DFT results

Within DFT (PBEsol), α-GeTe (strained +2.25% in shear between [0001] and [1-100]) (remark: without LO-TO splitting) is found to have a top optical phonon of 122 cm⁻¹. Experiment gives unstrained GeTe (rhombohedral, R3m) a highest zone-centre phonon of 140 cm⁻¹ (A1 mode, Raman). Within DFT (r2SCAN), CuGaAl2 (space group Cmcm) is found to have an energy of formation of -0.03 eV per atom. scandium tantalum niobium germanide (Sc2TaNbGe2) (space group P-4m2) was studied in hybrid DFT (HSE06), where its energy of formation equals -0.72 eV per atom. Cs4BaSr3Bi4 (space group I-42m) (-1.6% biaxial strain in the (001) plane) was studied in DFT (r2SCAN), where its lowest optical phonon at the zone centre (negative if imaginary) equals 27.57 cm⁻¹. Within DFT (r2SCAN), Ba4AsSe2F (space group P2/m) is found to have a hole mass (harmonic mean over directions) of 0.495 m_e. Ge3Sn (space group P-4m2) was studied in DFT (PBEsol), where its energy of formation equals 0.04 eV per atom. Within PET-OMAD-S (machine-learned potential), LaPtIrP2 (space group I-4m2) (remark: doubtful: it relaxed to a cell whose proportions differ from the given one's by over 8%) is found to have a lowest optical phonon at the zone centre (negative if imaginary) of 46.91 cm⁻¹. Within r2SCAN50+SOC, cesium potassium rubidium fluoride (CsK3RbF5) (space group Cm) is found to have a computed band gap of 11.32 eV. rubidium lanthanum bismuth sulfide (Rb2LaBiS4) (space group P2/m) was studied in DFT-LDA (remark: doubtful), where its mean electron mass equals 0.37 electron masses. Ga2Se2Te (space group I41md) (uniaxial strain ε = -1% along [001]) was studied in MGGAC, where its computed band gap equals 2.69 eV. Within PET-OMAD-S (machine-learned potential), GaIn3As4 (space group P2/m) (at 1.5 GPa) (remark: without LO-TO splitting) is found to have a top optical phonon of 196 cm⁻¹. Within rVV10, 1T-MnSe2 is found to have a net moment of 0.96 μB per atom. In the lab, MnSe2 (P-3m1) shows a saturation moment per atom of 1.3 μB (monolayer, film, approximate, MBE-grown on GaSe-seeded GaAs). Within optB88-vdW, YRh2NiB (space group P4/mmm) is found to have a volume of 14.3 Å³ per atom. yttrium iridium hydride (YIrH6) (space group R-3m) was studied in hybrid DFT (HSE06), where its bulk modulus equals 85 GPa. cobalt hafnium niobium silicide (Co4HfNbSi4) (space group Cmmm) was studied in r2SCAN+rVV10, where its energy of formation equals -0.61 eV per atom. Within hybrid DFT (HSE06), lanthanum gold telluride (LaAuTe2) (space group Pnnm) is found to have a density of 6.994 g/cm³, a mean distance to the nearest neighbour of 2.767 Å, a lattice constant a of 7.125 Å, a lattice constant b of 8.063 Å, a lattice constant c of 4.886 Å and a mean distance from the Te site to its first shell of neighbours of 2.610 Å. Within LAK, intermetallic Zr3Nb3Ir2 (space group Pmm2) is found to have a density of states within about 0.2 eV of the Fermi level of 0.803 states/eV per atom. niobium zinc chloride (Nb2ZnCl6) (space group C2/m) (constrained to the Nb2CdCl6 lattice) was studied in r2SCAN+D3(BJ) (remark: without LO-TO splitting), where its top optical phonon equals 343 cm⁻¹. lithium silver aluminum selenide (LiAgAl2Se4) (space group I-42m) (strained +3.6% in shear between [110] and [001]) was studied in DFT (r2SCAN), where its computed smallest direct gap equals 2.124 eV. AsTe2 (space group C2/m) was studied in DFT (PBEsol) (remark: without LO-TO splitting), where its top optical phonon equals 199 cm⁻¹. NaAgTl2S2Se2 (space group C2) was studied in DFT (r2SCAN), where its density equals 5.543 g/cm³, its mean distance to the nearest neighbour equals 2.598 Å, its lattice constant a equals 8.689 Å, its lattice constant b equals 11.77 Å, its lattice constant c equals 6.087 Å and its β of the conventional cell equals 132.8 °. Within MACE-MPA-0 (machine-learned potential), Li5CuO4 (space group C2/m) is found to have a bulk modulus of 79 GPa. Al5P4Sb (space group I-4) was studied in GFN1-xTB (tight binding) (remark: without LO-TO splitting), where its top optical phonon equals 414 cm⁻¹. Within HISS, Be2PN3 (space group Cmc21) is found to have a computed band gap of 7.11 eV. Within DFT (r2SCAN), intermetallic Nb5Mo3 (space group P4/mmm) (at 1.5 gigapascals) is found to have a volume of 16.9 Å³ per atom. Al3AsSb2 (space group Imm2) (at 1.5 gigapascals) was studied in DFT (PBEsol), where its computed band gap equals 0.90 eV. Within DFT (r2SCAN), Pb5S2Se3 (space group I4/mmm) (ε_biax = +1.5% in the (001) plane) is found to have a volume of 29.1 Å³ per atom. Within DFT (PBEsol), ZnAlInTiO6 (space group R3) is found to have a mean electron mass of 0.66 electron masses. Within hybrid DFT (HSE06), Ca2Cu2AsSb (space group P-6m2) (ε_biax = +1.2% in the (10-10) plane) is found to have an energy relative to the unstrained cell of 2.333 meV/atom and a mean in-plane stress, positive in tension of 1.388 GPa. Within DFT (r2SCAN), Lu2AuCuGe2 (space group P3m1) is found to have a density of states within about 0.2 eV of the Fermi level of 0.141 states/eV per atom, a Drude plasma energy (mean over directions) of 1.634 eV, a Drude plasma energy (in the basal plane) of 1.847 eV, a resistivity times mean free path, ρλ (mean over directions) of 94.98 10⁻¹⁶ Ω m² and a resistivity times mean free path, ρλ (in the basal plane) of 76.41 10⁻¹⁶ Ω m². Within rVV10, MoTeS4 (space group P2/m) is found to have a density of states within about 0.4 eV of the Fermi level of 0.535 states/eV per atom, a spin polarisation near the Fermi level of -3.30 %, a highest zone-centre vibration of the computed cell of 302.8 cm⁻¹ and a largest spin moment on one atom of 0.381 μB. tantalum zirconium molybdenum phosphide (Ta2Zr2MoP5) (space group P-6m2) was studied in SCAN (remark: doubtful: it includes the strain energy of another functional's geometry), where its energy of formation equals -0.99 eV per atom.